First-principles data

HSE06 predicts that chalcopyrite ZnGeP2 (I-42d) has a net magnetization of 0.00 μB per atom. r²SCAN predicts that LaInTe<sub>2</sub> (R-3m) has a computed bandgap energy of 0.70 eV. r²SCAN predicts that TiCoSi (P-62m) has a volume of 12.8 Å^3/atom. r²SCAN predicts that LuPaO<sub>4</sub> (P4/mmm) has an optical dielectric constant calculated with r2SCAN of 5.08. r²SCAN, from the Fermi surface gives CaLa3Zn4Te2 (R-3m) a mean plasma frequency of 1.63 eV. r²SCAN predicts that Ta2NbS6 (P-31m) has a √⟨v_F²⟩ of 5.18 10⁵ m/s and a r2SCAN Drude plasma frequency averaged in the layer plane of 5.24 eV. time-dependent r²SCAN gives Re<sub>2</sub>Al (I4/mmm) an energy loss at the strongest EEL peak by time-dependent density functional theory of 25.6 eV. r²SCAN predicts that ZrGeAs (P4/nmm) has a mass density of 6.98 g/cm3, a ΔE vs. competing phases of 73 meV per atom, a cohesive energy E<sub>c</sub> of 4.96 eV/atom and a DOS(E<sub>F</sub>) of 0.30 per eV per atom. r²SCAN, for the best-conducting or the mean polarisation gives LiAuIn<sub>4</sub> (P4/nbm) a lowest plasmon resonance energy (max-conductivity or avg. polarization) of 11.24 eV. Boltzmann equation in r²SCAN predicts that Y2OS2 (P21/c) has an average lattice thermal conductivity at 300 K (r2SCAN) of 3.9 W/mK. HSE06 predicts that ZnBe<sub>4</sub>S<sub>5</sub> (P2<sub>1</sub>) has a computed bandgap energy of 4.81 eV. a learned potential, harmonic, on a structure that the potential relaxed and DFT didn't predicts that Na3RhSi (P4/nmm) has a MLIP-predicted lowest ω<sub>opt</sub>(Γ) (< 0 if imaginary) of 45 1/cm, a MLIP highest zone-center phonon frequency without the non-analytical correction of 348 1/cm, a MLIP-predicted frequency of the softest cell-doubling mode (negative for an unstable mode) of 14 1/cm, a largest imaginary phonon frequency from a machine-learning potential (given as negative, 0 if none) of 0 1/cm, a MLIP maximum phonon frequency of 379 1/cm and a mean phonon frequency ⟨ω⟩ (MLIP) of 166 1/cm. r²SCAN+rVV10 predicts that K<sub>2</sub>SrP<sub>6</sub> (P6/mmm) has a formation energy of -0.64 eV/atom. r²SCAN gives RbSnBr<sub>3</sub> (R3c) an ε<sub>∞</sub> of 4.19. r²SCAN predicts that MgIn<sub>2</sub>Se<sub>4</sub> (Fd-3m) has a pressure derivative of the average refractive index (dn/dP) of -6.63 10⁻³ per GPa, a maximum stress-optic constant C of 15.29 per TPa, a maximum acousto-optic figure of merit M<sub>2</sub> for longitudinal waves of 5.42 10⁻¹⁵ s³/kg and a highest value of the Brillouin figure n⁷p²/(ρv) of 56.6 10⁻⁹ m² s/kg. HSE06+D3 gives NaPS<sub>2</sub> (P2<sub>1</sub>/m) a volume of 22.4 Å^3/atom.